Within r2SCAN+rVV10//rev-vdW-DF2, the formation of MoO2(NH)* and H* from MoO(NH)(OH)* on the Mo/N-terminated β-Mo2N(001) slab (remark: the same calculation in rev-vdW-DF2 missed its lab check; the program warned about an electronic state) is found to have an activation energy from the adsorbed reactant of 0.85 eV.
Within HSE06-D3(BJ)//r2SCAN+rVV10, the reaction O-[C5H13O2Si]* + HfCp2Me2 → O-Hf(C5H5)2Me* + [C5H13O2Si]Me (HfCp2Me2 = bis(cyclopentadienyl)dimethylhafnium) at a full inhibitor layer of trimethoxy(propyl)silane (bound by Si(nPr)(OMe)3 + H* → SiC5H13O2* + CH4O; 2.8 per nm²), less one molecule per cell, on amorphous SiO2 surface with an OH density of 4.1 nm⁻² (1.45 nm² cell) (remark: not checked against measurements; a higher saddle may lie on the way; from a constrained structure, not a true saddle; one patch of a glass that a learned potential made; the slab has a lower form) is found to have an energy of the transition state with respect to the separated reactants of 1.68 eV and an activation barrier from the adsorbed state of 2.52 eV.
An O atom (bonded to 2 In and 1 Ga at 1.83 to 2.13 Å) (the lower in coupling of 2 such) in InGaZnO4 in a low-density amorphous state at 5.53 g/cm³ (defect-free, quenched sample 6) was studied in r2SCAN with semicore states (remark: such values missed their lab check; a learned potential made the glass; the sign means little, as η is near 1), where its C_Q(¹⁷O) equals -4.47 MHz.
Within r²SCAN, N at the fcc Ir Σ7 (321)[-111] symmetric tilt GB (one solute atom per 0.83 nm²) (remark: only its sign was checked against measurements) is found to have a Rice-Wang change in cleavage work per impurity atom (negative when embrittling), impurity left in place on cleavage of -2.09 eV and a W_sep(segregated) − W_sep(clean), as-cleaved solute position of -0.40 J/m².